{"formula": "PbTiO3", "sg": "Amm2", "xc": "DFT-PBE", "calculated Eg [eV]": 2.24}
{"formula": "ordered Ga0.5Al0.5Bi", "sg": "#160", "case": "same cell size and shape as GaAlSb2", "xc": "DFT (r2SCAN)", "calculated Eg [eV]": 0.00}